First-principles data

PBE+D3 predicts that Pb2V3O18Se5 (Pnma) (remark: D3 may have made this false) has a formation enthalpy of -1.37 eV per atom.